Calculated properties

1. Ti2Ta7Ir11 in P4/mmm: DFT (PBE) atomic volume 15.7 Å3/atom
2. dilead molybdate in C2/m, no. 12: r2SCAN+U magnetic moment 0.00 Bohr magnetons per atom